## amorphous InGaZnO4 (cooled at 3 K/ps), nearest metal to an H on metal at an O vacancy holding two H (charge 0)
LAK ΔSCF on r2SCAN geometries results
remark: not checked against measurements; a learned potential made the glass; some sites include a lasting rearrangement of the glass
avg. ΔBE(Ga 2p) (5 Ga sites, vs. mean Ga BE of the defect-free film): -0.02 eV
min. ΔBE(Ga 2p) (5 Ga sites, vs. mean Ga BE of the defect-free film): -0.25 eV
E_b(Ga 2p, highest of 5 Ga sites) − E_b(Ga 2p, defect-free film mean): 0.20 eV
site-to-site variation (1σ) in the Ga 2p core-level shift across the 5 sites where the atom in question is Ga: 0.16 eV
avg. ΔBE(In 3d) (5 In sites, vs. mean In BE of the defect-free film): -0.01 eV
min. ΔBE(In 3d) (5 In sites, vs. mean In BE of the defect-free film): -0.31 eV

## am-Ga2O3, Ga atom (neighbours O at 1.92, 1.97, 1.97, 2.00, 2.01 and 2.12 Å; nearest metal Ga at 2.89 Å; 3.63 Å from the defect) at interstitial H (charge +1; as a hydroxyl; nearest metals Ga at 2.4 Å, Ga at 2.5 Å, Ga at 2.8 Å, Ga at 3.3 Å and Ga at 3.3 Å)
HSE06 ΔSCF on r2SCAN geometries results
remark: not checked against measurements; a learned potential made the glass; includes a lasting rearrangement of the glass; without the cell's charged background, about 0.2 eV higher per unit of positive charge
Ga 2p binding energy relative to the average for gallium in the defect-free film: -0.49 eV

## amorphous In-Ga-Zn-O (In:Ga:Zn = 2:2:1), Ga atom (neighbours O at 1.86, 1.88 and 1.90 Å; H at 1.58 Å; nearest metal Zn at 3.08 Å; 1.58 Å from the defect) at interstitial H (charge -1; as H on metal; nearest metals Ga at 1.6 Å, In at 2.5 Å, Zn at 3.3 Å, Zn at 3.3 Å and In at 3.3 Å)
LAK ΔSCF on r2SCAN geometries results
remark: not checked against measurements; a learned potential made the glass; usually not the lowest form at this charge; without the cell's charged background, about 0.2 eV higher per unit of positive charge
Ga 2p binding energy relative to the average for gallium in the defect-free film: -0.37 eV

## amorphous ternary oxide containing indium and gallium in a mole ratio of 1 to 5, Ga atom (with a share of the trapped electrons; neighbours O at 1.88, 1.94, 1.95 and 1.99 Å; nearest metal Ga at 2.81 Å; 2.07 Å from the defect) at an O vacancy holding one H (charge -1; as H on metal; the missing O was bonded to 1 In and 3 Ga; nearest metals Ga at 1.5 Å, Ga at 2.1 Å, Ga at 2.1 Å, In at 2.3 Å and In at 3.5 Å)
HSE06 ΔSCF on r2SCAN geometries results
remark: not checked against measurements; a learned potential made the glass; metals trap two of the electrons, and in HSE06 such forms are almost never as stable as charge +1; without the cell's charged background, about 0.2 eV higher per unit of positive charge
Ga 2p binding energy relative to the average for gallium in the defect-free film: -0.41 eV

## a-SiO2/β-Ga2O3(-201), Ga atom (bonded to 6 O at 1.94 to 2.10 Å; 7.0 Å into the β-Ga2O3 from the interface) in a stack
PBEsol ΔSCF on HSE06 geometries results
remark: atoms' shifts narrowly missed their lab check; one small model of the interface
shift in the gallium 2p binding energy from its average in the interior of the beta-Ga2O3: -0.09 eV
initial-state part of the Ga 2p shift (relative to the mean line inside the β-Ga2O3): -0.14 eV
final-state (screening) part of the Ga 2p shift (relative to the mean line inside the β-Ga2O3): 0.05 eV

## amorphous In-Ga-Zn-O (In:Ga:Zn = 1:3:2), Ga atom (neighbours O at 1.83, 1.89 and 1.93 Å; H at 1.55 Å; nearest metal Ga at 3.11 Å; 1.55 Å from the defect) at an O vacancy holding one H (charge -1; as H on metal; the missing O was bonded to 3 Ga; nearest metals Ga at 1.4 Å, In at 2.1 Å, Zn at 2.4 Å, Ga at 3.3 Å and Ga at 3.4 Å)
HSE06 ΔSCF on r2SCAN geometries results
remark: not checked against measurements; a learned potential made the glass; metals trap two of the electrons, and in HSE06 such forms are almost never as stable as charge +1; without the cell's charged background, about 0.2 eV higher per unit of positive charge
Ga 2p binding energy relative to the average for gallium in the defect-free film: -0.27 eV

## amorphous In-Ga-Zn-O (In:Ga:Zn = 4:2:3), Ga atom (neighbours O at 1.84, 1.85, 1.90 and 1.90 Å; nearest metal In at 3.07 Å), defect-free, quenched sample 3
HSE06 ΔSCF on r2SCAN geometries results
remark: not checked against measurements; a learned potential made the glass
Ga 2p binding energy relative to the average for gallium in the defect-free film: -0.07 eV

## pseudomorphic Al0.25Ga0.75N on GaN(0001), Ga atom (bonded to 3 N at 1.93 to 1.94 Å; 2.0 Å from the defect's centre; 1.6 Å into the GaN from the interface at the N face (000-1) of GaN) at an N vacancy (charge +1; 0.9 Å into the GaN from the interface at the N face (000-1) of GaN) in a stack
PBEsol ΔSCF on HSE06 geometries results
remark: atoms' shifts narrowly missed their lab check; one small model of the interface; the alloy is an ordered stand-in
Ga 2p chemical shift relative to the same atom in the absence of the defect: 0.45 eV
initial-state Ga 2p binding energy shift relative to the same atom in the defect-free structure: 0.86 eV
final-state contribution to the Ga 2p core-level shift relative to the same atom without the defect: -0.41 eV

## wurtzite GaN [P63mc], P on N's site next to interstitial F, charge +3, atom: Ga with 2 N at 1.83 to 1.85 Å and 1 P at 2.15 Å, 2.2 Å from the defect
HSE06 ΔSCF on r2SCAN geometries results
remark: such values missed their lab check, which had only other elements
Ga 2p core-level shift (CLS) referenced to the ideal bulk crystal: 1.77 eV

## amorphous In-Ga-Zn-O (In:Ga:Zn = 2:3:1), metal atom (of those within 4 Å) whose 1s level changes most at interstitial H (charge +1)
HSE06 ΔSCF on r2SCAN geometries results
remark: not checked against measurements; a learned potential made the glass; without the cell's charged background, about 0.2 eV higher per unit of positive charge
avg. ΔBE(Ga 2p) (5 Ga sites, vs. mean Ga BE of the defect-free film): 0.32 eV
min. ΔBE(Ga 2p) (5 Ga sites, vs. mean Ga BE of the defect-free film): -0.08 eV
E_b(Ga 2p, highest of 5 Ga sites) − E_b(Ga 2p, defect-free film mean): 0.55 eV

## zinc blende GaAs [F-43m, no. 216], native As interstitial, charge +1, atom: Ga with 3 As at 2.30 to 2.37 Å, 2.3 Å from the defect
PBEsol ΔSCF on r2SCAN geometries results
remark: such values missed their lab check, which had only other elements; one k-point can split like atoms by about 0.3 eV
Ga 2p core-level shift (CLS) referenced to the ideal bulk crystal: 0.41 eV

## amorphous In-Ga-Zn-O (In:Ga:Zn = 1:3:6), Ga atom (with a share of the trapped electrons; neighbours O at 1.84, 1.86 and 1.89 Å; nearest metal Ga at 2.74 Å; 1.43 Å from the defect) at an O vacancy (charge 0; the missing O was bonded to 2 Ga and 2 Zn; nearest metals Ga at 1.4 Å, Ga at 1.6 Å, Zn at 2.1 Å, Zn at 2.5 Å and Zn at 3.3 Å)
r2SCAN ΔSCF results
remark: not checked against measurements; a learned potential made the glass
Ga 2p binding energy relative to the average for gallium in the defect-free film: -0.65 eV

## amorphous ternary oxide containing gallium and zinc in a mole ratio of 5 to 1, Ga atom (with a share of the trapped electrons; neighbours O at 1.89, 1.98 and 2.05 Å; nearest metal Ga at 2.48 Å; 1.66 Å from the defect) at an O vacancy holding one H (charge -1; as H on metal; the missing O was bonded to 3 Ga; nearest metals Ga at 1.5 Å, Ga at 1.7 Å, Ga at 2.1 Å, Ga at 3.2 Å and Ga at 3.4 Å)
r2SCAN ΔSCF results
remark: not checked against measurements; a learned potential made the glass; metals trap two of the electrons, and in HSE06 such forms are almost never as stable as charge +1; without the cell's charged background, about 0.2 eV higher per unit of positive charge
Ga 2p binding energy relative to the average for gallium in the defect-free film: -0.69 eV